Calculated properties

Task: estimate the G0W0@ωB97X-D3(BJ)//ωB97X-D3(BJ) result for gaseous Ru(MeCp) (name: (methylcyclopentadienyl)ruthenium) (remark: not checked against measurements).
Answer: ionisation energy of occupied level 1, counted from the highest, degenerate levels grouped 5.5 eV, ionisation energy of occupied level 2, counted from the highest, degenerate levels grouped 6.6 eV, ionisation energy of occupied level 3, counted from the highest, degenerate levels grouped 7.0 eV, ionisation energy of occupied level 4, counted from the highest, degenerate levels grouped 7.1 eV, ionisation energy of occupied level 5, counted from the highest, degenerate levels grouped 7.5 eV and ionisation energy of occupied level 6, counted from the highest, degenerate levels grouped 9.2 eV

Q: What does G0W0@ωB97X-D3(BJ)//ωB97X-D3(BJ) give for gaseous In(iPr)2 (name: diisopropylindium) (remark: not checked against measurements)?
A: The ionisation energy of occupied level 1, counted from the highest, degenerate levels grouped is 6.6 eV, the ionisation energy of occupied level 2, counted from the highest, degenerate levels grouped is 7.8 eV, the ionisation energy of occupied level 3, counted from the highest, degenerate levels grouped is 8.4 eV, the ionisation energy of occupied level 4, counted from the highest, degenerate levels grouped is 10.8 eV, the ionisation energy of occupied level 5, counted from the highest, degenerate levels grouped is 11.5 eV and the ionisation energy of occupied level 6, counted from the highest, degenerate levels grouped is 11.9 eV.